Si (Fd-3m), cleavage through a sheet of interstitial H in the (111) plane, 3.9 H per nm² or 1 per 2 primitive cells of the plane, neutral cell, cut between atomic planes 2.36 Å apart, with H in the crystal before cleaving
functional: r2SCAN meta-GGA
remark: estimated from the stress that remains
expansion perpendicular to the sheet: 0.37 Å

Ta (Im-3m), randomly placed In atoms on Ta sites, 12.0 per 100 lattice sites
functional: GGA-PBEsol
typical spacing from one indium atom to the closest other indium atom: 3.20 Å
typical distance d(In–Ta) to the closest Ta atom: 2.88 Å
typical spacing from one tantalum atom to the closest other tantalum atom: 2.78 Å

H interstitial near the amorphous HfO2/amorphous In2O3 interface, z = 3.4 Å into a-HfO2 (z = 0 at interface 1), nearest bonded atoms 1 O at q = +1 and 2 Hf at q = -1
functional: r2SCAN meta-GGA
remark: one site in one model; one charge is only metastable; its depth differs with its charge; the same calculation in HSE06 missed its lab check
trap energy ET − EV for the +1/0 transition, with respect to the a-In2O3 valence band: 4.64 eV

GaP, gallium-site silicon neighboring gallium-site zinc, Cs geometry, charge q = 0
functional: RPBE at r2SCAN's lattice
mean Si–P distance over 4 neighbors of the defect Si atom in a 64-site cell with one k-point: 2.280 Å

a-InZnO (In:Zn = 5:1), mean spectrum of 8 random O atoms, melt-quench model no. 7, without defects, 1 eV smearing, energy calibration from the experimental ZnO peak position
functional: LAK with a full core hole on r2SCAN geometries
remark: not checked against measurements; a learned potential made the glass
O K-edge σ_abs at peak 1 of 2: 0.93 Mb
σ_abs at O K-edge peak 2 of 2: 0.65 Mb

surface reaction Ni(CH2CHCH2)2* → Ni(CH2CHCH2)(CH2CHCH)* + H* over Si-terminated NiSi2(111) with a preadsorbed H density of 7.8 per nm², lateral cell area: 1.15 nm²
functional: r2SCAN+rVV10//rev-vdW-DF2
remark: the same calculation in rev-vdW-DF2 missed its lab check on clean surfaces' barriers; the layer rearranges into a higher form than its reference, and a lower one may exist; the barrier may be too high, as the path starts above the reactants' lowest state
forward barrier Ea,fwd, referenced to the adsorbed reactant: 1.74 eV

splitting of surface-bound SiH2Cl2 into adsorbed SiH2Cl and one chlorine adatom on the silicon-terminated (10-12) face of NbSi2 precovered with 16.3 fluorine atoms per square nanometer, lateral cell area: 1.53 nm²
functional: harmonic transition-state theory on RPBE//rev-vdW-DF2
remark: the surface itself rearranges; the layer rearranges into a lower form than its reference; it may split as it lands; the layer has a lower arrangement that the search missed; the barrier may be far too high, as the path may not begin at the reactant's lowest pose; counts from the reactant's rearranged layer; the top may be too high, as its layer is in a higher form than the reactant's; may include a further rebuilding of the surface; the reactant is unbound in this method, so this means little
lg(k_fwd/s⁻¹) at 200 °C: -52.4
lg(k_fwd/s⁻¹) at 300 °C: -41.1
lg(k_fwd/s⁻¹) at 400 °C: -33.2

intact Si–O bond near the interface between Al2O3 and Si(001), 0.0 Å into the Si from interface 1, the upper (001) face of Si against Al2O3, total charge 0, reaction: Si-O + HF → Si-F + H-O
functional: HSE06 hybrid DFT
remark: one path at one site in one model; not checked against measurements
EIS − E(site⁰) − E(HF, gas): -0.36 eV
relative energy of the transition state (zero: separated neutral site and HF gas molecule): 2.01 eV
energy change from the isolated neutral site and gaseous HF to the final state: 1.01 eV